[MACE-MPA-0+D3(BJ) (machine-learned potential)] InGa3O6 (space group R3): energy of mixing from Ga2O3 and In2O3 in the R-3c structure = 20.79 meV/atom
[HSE06] MnCo3O4 (space group C2/m), N dopant on an O site (4-fold site), 1 out of 12: net spin moment of the cell = 33 μB, largest spin moment on one atom = 4.003 μB
[GGA-PBE] dhcp Co: net magnetic moment = 1.59 μB per atom [measured: Co (phase not stated): saturation moment per atom 1.72 μB (saturation moment)]
[GGA-PBEsol] K3P (space group P63/mmc), (10-10) surface, 9.9 Å film (remark: doubtful: it includes the strain energy of another functional's geometry): surface energy = 0.41 J/m²
[BLYP] Ru, (0001) thin film, ≈11 Å thick, Ru → Pt substitution at the outermost Ru sites: density of states within about 0.2 eV of the Fermi level = 0.868 states/eV per atom
[GGA-PBE] AlBAsSb (space group R3m), (11-20) face, film 5.8 angstroms in thickness: electron affinity = 4.05 eV
[RPBE] CoAg (space group P-6m2): lowest optical phonon at the zone centre (negative if imaginary) = 88.48 cm⁻¹
[GGA-PBE] B4PN3, freestanding sheet: electron affinity = 2.42 eV